According to r²SCAN+U, SnHfFe2O6 (P1) has a nearest-neighbour bond length d(Fe–O) of 2.02 Å, a nearest-neighbour bond length d(Sn–O) of 2.02 Å and a nearest-neighbour bond length d(Hf–O) of 2.03 Å.
According to r2SCAN, AuAg4Sc5 (P4/mmm) has a nearest-neighbour bond length d(Sc–Au) of 2.93 Å and a nearest-neighbour bond length d(Sc–Ag) of 2.95 Å.
At the r²SCAN+rVV10 level, C14H12BrNO (P2_1) shows a nearest-neighbour bond length d(H–N) of 1.01 Å, a nearest-neighbour bond length d(C–H) of 1.08 Å, a nearest-neighbour bond length d(C–O) of 1.35 Å, a nearest-neighbour bond length d(C–N) of 1.37 Å, a closest C–C contact distance of 1.38 Å and a nearest-neighbour bond length d(C–Br) of 1.90 Å.
According to r2SCAN, VMo2 (C2/m) has a closest Mo–Mo contact distance of 2.64 Å and a nearest-neighbour bond length d(V–Mo) of 2.65 Å.
At the r2SCAN level, Ni2MnMgC (P4/mmm) shows a nearest-neighbour bond length d(Mn–C) of 1.91 Å, a nearest-neighbour bond length d(Ni–C) of 1.93 Å and a nearest-neighbour bond length d(Mg–Ni) of 2.72 Å.
According to r2SCAN, YCeO2S (P3m1) has a nearest-neighbour bond length d(Y–O) of 2.27 Å, a nearest-neighbour bond length d(Ce–O) of 2.35 Å and a nearest-neighbour bond length d(Y–S) of 2.91 Å.
According to r2SCAN, IrPtZn5 (P4/mmm) has a nearest-neighbour bond length d(Ir–Zn) of 2.54 Å, a closest Zn–Zn contact distance of 2.61 Å and a nearest-neighbour bond length d(Pt–Zn) of 2.64 Å.
According to r2SCAN, Rh2SrB2 (I4/mmm) has a nearest-neighbour bond length d(Rh–B) of 2.10 Å and a nearest-neighbour bond length d(Sr–Rh) of 3.29 Å.
According to r2SCAN, Al2AuNi3 (P4/mmm) has a nearest-neighbour bond length d(Ni–Al) of 2.42 Å and a nearest-neighbour bond length d(Ni–Au) of 2.68 Å.
At the r2SCAN level, Pt2IrLa6N (P2_1/c) shows a nearest-neighbour bond length d(La–N) of 2.56 Å, a nearest-neighbour bond length d(La–Ir) of 2.83 Å and a nearest-neighbour bond length d(La–Pt) of 2.95 Å.
According to r²SCAN+U, NiPrO3 (R-3c) has a nearest-neighbour bond length d(Ni–O) of 1.94 Å and a nearest-neighbour bond length d(Pr–O) of 2.41 Å.
According to r²SCAN+rVV10, Pb2Rb2Se2S (C2/m) has a nearest-neighbour bond length d(Pb–Se) of 2.77 Å, a nearest-neighbour bond length d(Pb–S) of 2.80 Å and a nearest-neighbour bond length d(Rb–S) of 3.27 Å.
According to r²SCAN+rVV10, RaLa2ZnS5 (I4/mcm) has a nearest-neighbour bond length d(Zn–S) of 2.30 Å, a nearest-neighbour bond length d(La–S) of 2.83 Å and a nearest-neighbour bond length d(Ra–S) of 3.43 Å.
At the r²SCAN+U+rVV10 level, C7H9CoNO7 (P-1) shows a nearest-neighbour bond length d(H–O) of 0.98 Å, a nearest-neighbour bond length d(H–C) of 1.08 Å, a nearest-neighbour bond length d(C–O) of 1.26 Å, a nearest-neighbour bond length d(N–C) of 1.33 Å, a closest C–C contact distance of 1.38 Å and a nearest-neighbour bond length d(Co–O) of 2.03 Å.
At the r2SCAN level, Rh2NiSc (P4/mmm) shows a nearest-neighbour bond length d(Ni–Rh) of 2.68 Å and a nearest-neighbour bond length d(Sc–Rh) of 2.68 Å.
At the r2SCAN level, Sn5La4Ge2 (P2/m) shows a closest Ge–Ge contact distance of 2.54 Å, a nearest-neighbour bond length d(Sn–Ge) of 2.79 Å, a closest Sn–Sn contact distance of 2.98 Å and a nearest-neighbour bond length d(La–Ge) of 3.25 Å.
According to r2SCAN, Al2AgCu (P4/mmm) has a nearest-neighbour bond length d(Cu–Al) of 2.58 Å and a closest Ag–Ag contact distance of 2.81 Å.
At the r2SCAN level, Ga4Ir2Ru (I4/mmm) shows a nearest-neighbour bond length d(Ir–Ga) of 2.58 Å and a nearest-neighbour bond length d(Ru–Ga) of 2.58 Å.
According to r²SCAN+rVV10, Bi2GaKRb2 (Ibam) has a nearest-neighbour bond length d(Ga–Bi) of 2.84 Å, a nearest-neighbour bond length d(K–Bi) of 3.52 Å and a nearest-neighbour bond length d(Rb–Bi) of 3.60 Å.
According to r2SCAN, RhSrO3 (I4/mcm) has a nearest-neighbour bond length d(Rh–O) of 1.98 Å and a nearest-neighbour bond length d(Sr–O) of 2.49 Å.
According to r2SCAN, AgTeO4 (Pca21) has a nearest-neighbour bond length d(Te–O) of 1.90 Å and a nearest-neighbour bond length d(Ag–O) of 2.11 Å.
At the r2SCAN level, Ni6SiS2 (I4mm) shows a nearest-neighbour bond length d(Ni–S) of 2.12 Å, a nearest-neighbour bond length d(Ni–Si) of 2.43 Å and a closest Ni–Ni contact distance of 2.45 Å.
According to r2SCAN, WSnCu6S8 (P-4m2) has a nearest-neighbour bond length d(W–S) of 2.24 Å, a nearest-neighbour bond length d(Cu–S) of 2.27 Å and a nearest-neighbour bond length d(Sn–S) of 2.43 Å.
At the r²SCAN+rVV10 level, VAsTe4 (C2/m) shows a nearest-neighbour bond length d(V–Te) of 2.71 Å and a nearest-neighbour bond length d(As–Te) of 2.80 Å.
According to r2SCAN, PdFeLa2Si4 (Amm2) has a nearest-neighbour bond length d(Fe–Si) of 2.40 Å, a nearest-neighbour bond length d(Pd–Si) of 2.41 Å, a closest Si–Si contact distance of 2.42 Å and a nearest-neighbour bond length d(La–Si) of 3.19 Å.
At the r2SCAN level, Pt5Pd5Zr2 (C2/m) shows a closest Pd–Pd contact distance of 2.78 Å, a closest Pt–Pt contact distance of 2.78 Å, a nearest-neighbour bond length d(Pd–Pt) of 2.79 Å, a nearest-neighbour bond length d(Zr–Pd) of 2.79 Å and a nearest-neighbour bond length d(Zr–Pt) of 2.79 Å.
According to r²SCAN+U, Li2MnCO7P (P2_1/m) has a nearest-neighbour bond length d(C–O) of 1.25 Å, a nearest-neighbour bond length d(P–O) of 1.53 Å, a nearest-neighbour bond length d(Mn–O) of 1.90 Å and a nearest-neighbour bond length d(Li–O) of 1.96 Å.
According to r2SCAN, MgAg2In (P63/mmc) has a closest Ag–Ag contact distance of 2.76 Å, a nearest-neighbour bond length d(Ag–In) of 2.80 Å and a nearest-neighbour bond length d(Mg–Ag) of 2.89 Å.
According to r2SCAN, Cu2Hf (I4/mmm) has a closest Cu–Cu contact distance of 2.60 Å and a nearest-neighbour bond length d(Hf–Cu) of 2.69 Å.
According to r²SCAN+rVV10, AcTl2CsI6 (R3) has a nearest-neighbour bond length d(Ac–I) of 3.26 Å, a nearest-neighbour bond length d(Tl–I) of 3.41 Å and a nearest-neighbour bond length d(Cs–I) of 3.74 Å.
At the r²SCAN+rVV10 level, antifluorite dipotassium selenide shows a nearest-neighbour bond length d(K–Se) of 3.30 Å.
At the r2SCAN level, Tc2Li3O6 (C2/m) shows a nearest-neighbour bond length d(Tc–O) of 1.95 Å and a nearest-neighbour bond length d(Li–O) of 2.05 Å.